ilmenite-structured LaInO3, fully relaxed by DFT-LDA (remark: not checked against measurements; the ilmenite-type cell's phonons weren't tested) => energy relative to the perovskite phase 540.7 meV per formula unit
defect-pyrochlore BiScO3, stress-free by r2SCAN+rVV10 (remark: not checked against measurements; the defect-pyrochlore cell is partly reconstructed; the defect-pyrochlore cell's phonons weren't tested) => energy relative to the perovskite phase 577.2 meV per formula unit
ilmenite-structured SrTiO3, fully relaxed by HSE06 on r2SCAN+rVV10 geometries (remark: not checked against measurements; the ilmenite-type cell's phonons weren't tested) => energy relative to the perovskite phase 553.9 meV per formula unit
defect-pyrochlore polymorph of RbTaO3, fully relaxed by DFT (PBEsol) (remark: not checked against measurements; the defect-pyrochlore cell's phonons weren't tested) => energy relative to the perovskite phase -44.9 meV per formula unit
4-layer hexagonal (4H) form of AgNbO3, fully relaxed by DFT-LDA (remark: not checked against measurements; the 4H hexagonal cell's phonons weren't tested) => energy relative to the perovskite phase 352.4 meV per formula unit
4-layer hexagonal (4H) form of KNbO3, fully relaxed by HSE06 on r2SCAN+rVV10 geometries (remark: not checked against measurements; the 4H hexagonal cell's phonons weren't tested) => energy relative to the perovskite phase 359.3 meV per formula unit
4H hexagonal SrCeO3, stress-free by r2SCAN+rVV10 (remark: not checked against measurements; the 4H hexagonal cell is probably only metastable; the 4H hexagonal cell's phonons weren't tested) => energy relative to the perovskite phase 611.6 meV per formula unit
4-layer hexagonal (4H) form of CaZrO3, fully relaxed by HSE06 on r2SCAN+rVV10 geometries (remark: not checked against measurements; the 4H hexagonal cell's phonons weren't tested) => energy relative to the perovskite phase 472.9 meV per formula unit
ilmenite-structured LaYO3, fully relaxed by r2SCAN+rVV10 (remark: not checked against measurements; the ilmenite-type cell's phonons weren't tested) => energy relative to the perovskite phase 250.0 meV per formula unit
ilmenite-structured NdAlO3, fully relaxed by DFT (PBEsol) (remark: not checked against measurements; the ilmenite-type cell's phonons weren't tested) => energy relative to the perovskite phase 1347.5 meV per formula unit
4-layer hexagonal (4H) form of NdGaO3, fully relaxed by DFT (PBEsol) (remark: not checked against measurements; the 4H hexagonal cell's phonons weren't tested) => energy relative to the perovskite phase 506.1 meV per formula unit
defect-pyrochlore polymorph of PbTiO3, fully relaxed by r2SCAN+rVV10 (remark: not checked against measurements; functionals give different forms of the perovskite cell; the defect-pyrochlore cell's phonons weren't tested) => energy relative to the perovskite phase 521.7 meV per formula unit
4-layer hexagonal (4H) form of NdScO3, fully relaxed by DFT (PBEsol) (remark: not checked against measurements; the 4H hexagonal cell's phonons weren't tested) => energy relative to the perovskite phase 590.2 meV per formula unit
ilmenite-structured SrSnO3, fully relaxed by DFT (PBEsol) (remark: not checked against measurements; the ilmenite-type cell's phonons weren't tested) => energy relative to the perovskite phase 213.6 meV per formula unit
ilmenite-type PbZrO3, stress-free by DFT (PBEsol) (remark: not checked against measurements; the ilmenite-type cell's phonons weren't tested) => energy relative to the perovskite phase 227.5 meV per formula unit
4-layer hexagonal (4H) form of NdInO3, fully relaxed by DFT (PBEsol) (remark: not checked against measurements; the 4H hexagonal cell is probably only metastable; the 4H hexagonal cell's phonons weren't tested) => energy relative to the perovskite phase 505.6 meV per formula unit